First-principles data

1. Langmuir–Hinshelwood step AlF(a) + H(a) → Al(a) + HF(a) on the (0001) face of Ru: optB88-vdW//rev-vdW-DF2 (remark: this method puts whole depositions too far uphill) reaction energy for separately adsorbed reactants and products 2.44 eV